At the r²SCAN level, the Rh$_{5}$Pt$_{2}$ (001) surface (space group No. 12) shows a WF of 4.70 eV.
According to r²SCANh, Lu$_{15}$ScO$_{16}$Se$_{8}$ (space group No. 8) has a calculated electronic band gap E$_{g}$ with SOC included of 2.91 eV, a ρ of 9.18 g cm⁻³ and a decomposition energy (negative if stable) of 7 meV atom⁻¹.
According to r²SCAN, orthorhombic copper cadmium germanium selenide has a ρ of 5.64 g cm⁻³, a decomposition energy (negative if stable) of 6 meV atom⁻¹ and a crystal binding energy relative to isolated atoms of 3.27 eV per atom. Measurements on Cu2CdGeSe4 (Pmn21) find a density of 5.638 g/cm³ (β, orthorhombic).
According to r²SCAN, Be35RhO36 (space group P3m1) has a volume per atom of 7.0 Å³/atom.